Simulation summary

Formula; Symmetry; Case; Method; Result
Ni2Ru2Al5Si3; Fmm2; -; r2SCAN; "density 5.034 g/cm³; mean distance to the nearest neighbour 2.384 Å; lattice constant a 7.449 Å; lattice constant b 8.032 Å; lattice constant c 11.88 Å; mean distance from the Ru site to its 8 nearest neighbours 2.502 Å"
KLaTi2O6; Amm2; initial symmetry: Cm (No. 8); PBEsol; "density 5.207 g/cm³; mean distance to the nearest neighbour 2.085 Å; lattice constant a 7.805 Å; lattice constant b 5.496 Å; lattice constant c 5.496 Å; shortest distance from Ti to another atom 1.903 Å"